Ca₂TiSn₂O₈ (C2/m); r2SCAN+rVV10; net magnetic moment μ: 0.0 μB per atom
MgNb2Si2 (P4/mbm), (210) surface; DFT (r2SCAN); E_surf: 1.9 J m-2
BaMgHgSb2 (Pnma); HSE06+D3; ΔEf: -0.7 eV per atom
SrIn₂SbAs (P3̄m1); HSE06+D3; theoretical Eg: 0.1 eV
Cu2MgO4 (P2/m); r2SCAN+U; cell volume per atom: 12 A^3/atom
MgBeF4 (Cmcm), (110) surface; r2SCAN+rVV10; E_surf: 0.7 J m-2
ScZrAl₆ (Fm3̄m), spin-orbit: if heavy; phonons alone in r2SCAN, at 300 K; electron-phonon resistivity ρe-ph at T = 300 K: 10.87 uOhm cm; electron mean free path λ at 300 K (r2SCAN, with any SOC correction): 15.1 nm
HfTa₂Sb (P4₂/mmc), (211) surface; DFT (r2SCAN); E_surf: 1.7 J m-2
ScVC₂ (P6̄m2); DFT (r2SCAN); calculated density: 4.67 g/cm^3; energy relative to competing phases: 18 meV atom⁻¹; cohesion energy: 6.61 eV per atom; total DOS at the Fermi energy: 0.37 per eV per atom
ScCo₂B₂ (Fddd); DFT (r2SCAN); net magnetic moment μ: 0.0 μB per atom
YIn2N3 (Cmc21); hybrid DFT (HSE06); theoretical Eg: 2.2 eV
Ba2Te7O16 (C2), (10-1) surface; DFT (r2SCAN); E_surf: 0.3 J m-2